## RbScAu2Sb2 (space group P-3m1, No. 164)
r²SCAN+rVV10 results
lightness in the CIE L*a*b* color space: 74
a* coordinate in CIELAB color space: -2
CIELAB b*: 13
CIELAB chroma C*: 14

## Ca2IrSn8 (space group P4/mmm, No. 123)
r2SCAN results
per-atom electron population of the occupied Ir(5d) states: 8.2
centroid of the occupied Ir 5d PDOS (EF = 0): -3.12 eV
per-atom electron population of the occupied Sn(5s) states: 1.6
centroid of the occupied Sn 5s PDOS (EF = 0): -7.10 eV
per-atom electron population of the occupied Sn(5p) states: 2.7
centroid of the occupied Sn 5p PDOS (EF = 0): -3.25 eV

## Ca2Au6Ge (space group Fm-3m, No. 225)
r2SCAN results
lightness in the CIE L*a*b* color space: 85
a* coordinate in CIELAB color space: -3
CIELAB b*: -5
CIELAB chroma C*: 5

## Y2Ag3Zn (space group Fmmm, No. 69)
r2SCAN results
g(EF): 0.71 per eV per atom